| compound | space group | method | theoretical smallest direct gap [eV] | mass density [g/cm³] |
|---|---|---|---|---|
| ZnTiN2 | Cm | r2SCANh | 2.36 | 5.55 |